DFT results

At the LDA level, a sheet of As2S3 in P-1 (1 layer) shows a reciprocal of the direction-averaged inverse hole effective mass of 1.047 m0. At the PW91 level, Bi2SSeTe in R3m (remark: doubtful: the gap is so narrow that the bands may be inverted) shows a reciprocal of the direction-averaged inverse hole effective mass of 0.184 m0. At the PBE level, Al1 Ga2 In1 O6 in R3 (remark: doubtful) shows a reciprocal of the direction-averaged inverse hole effective mass of 1.653 m0. According to revTPSS, Li$_2$CdSiO$_4$ in C222$_1$ (remark: doubtful) has a reciprocal of the direction-averaged inverse hole effective mass of 2.541 m0. At the r2SCAN level, CsKAgSbCl$_6$ in F-43m shows a reciprocal of the direction-averaged inverse hole effective mass of 0.422 m0. At the PBE level, Ba3HfTi2O9 in P-3m1 (remark: doubtful) shows a reciprocal of the direction-averaged inverse hole effective mass of 1.196 m0. At the LDA level, a sheet of CdI2-type magnesium iodide (3L) shows a reciprocal of the direction-averaged inverse hole effective mass of 0.891 m0. According to r2SCAN, BaSr$_3$Zr$_2$Sn$_2$O$_{12}$ in I4mm (remark: doubtful) has a reciprocal of the direction-averaged inverse hole effective mass of 1.419 m0. At the RPBE level, CsScMoWO$_8$ in P3m1 (remark: doubtful) shows a reciprocal of the direction-averaged inverse hole effective mass of 3.323 m0. According to r2SCAN, Cu4Bi3SbS8 in Pm has a reciprocal of the direction-averaged inverse hole effective mass of 1.389 m0 and a mixing energy relative to CuBiS$_2$ and CuSbS$_2$ in the Pnma structure of 1.453 meV/atom. According to PBEsol, Ba$_2$SrTi$_3$O$_9$ in Cmmm (remark: doubtful) has a reciprocal of the direction-averaged inverse hole effective mass of 1.137 m0. According to PBEsol, YGaO$_3$ in R3c has a reciprocal of the direction-averaged inverse hole effective mass of 2.574 m0. According to PBEsol, Lu$_3$InAl$_4$O$_{12}$ in R3 has a reciprocal of the direction-averaged inverse hole effective mass of 1.952 m0 and a mixing energy relative to LuAlO$_3$ and InAlO$_3$ in the R3c structure of 5.867 meV/atom. At the revPBE level, BaNbSbO$_6$ in P312 shows a reciprocal of the direction-averaged inverse hole effective mass of 2.130 m0 and a Γ-point frequency of the computational cell's topmost phonon branch of 672.6 cm-1. According to r2SCAN+D3(BJ), zinc zirconate in C2/m has a reciprocal of the direction-averaged inverse hole effective mass of 0.917 m0. At the PBEsol level, CsRbH$_2$ in R-3m (remark: doubtful) shows a reciprocal of the direction-averaged inverse hole effective mass of 0.684 m0.